Calculated properties

compound	symmetry	system	theory	result
Na7O2(PO4)	Pna21, No. 33	(1 0 0) surface, alt. termination	r²SCAN	surface energy 0.5 J/m²
MgCoAlO4	P4122, No. 91	-	HSE	calculated least direct gap 4.70 eV